DFT results

Calculations on NiPtGeO6 (P-31c, trigonal) (temperature: 600 K) with r²SCAN+U (remark: metallic, and in good metals electrons carry most of the heat; the lattice part leaves out scattering by electrons, so may be too high) yield a phononic part of the thermal conductivity of 5.6 W/m-K, a kL (no isotope scattering) of 5.7 W/m-K, a lattice thermal conductivity at a grain size of 100 nm of 4.1 W/m-K, a lattice thermal diffusivity of 1.5 mm²/s, a CV per unit volume of 3.71 MJ/(m³ K) and an anharmonic linewidth/frequency (heat-capacity-weighted, %) of 2.6.
Calculations on Sr2ZnBiSb (Cmc2_1, orthorhombic) with r²SCAN+rVV10 and r²SCAN yield a valence-band Fröhlich constant of 0.485, a polaronic binding energy of a hole of 8.7 meV, a hole effective mass including the polaron correction of 0.25 mₑ and an average LO phonon energy of 18 meV.
Calculations on Sr2IrNbO6 (C2/m, monoclinic) with r2SCAN yield an E above hull of 4 meV/atom, a cohesive energy Ec of 6.04 eV per atom, a ρ_calc of 7.32 g/cm3 and a formation energy with SOC of -2.625 eV per atom.
With r²SCAN+rVV10, we obtain for monoclinic TaS3 (P21/m) (at 600 K) a phonon frequency below which 50% of the heat is carried of 52 cm^-1 and a phonon frequency below which 90% of the heat is carried of 134 cm^-1.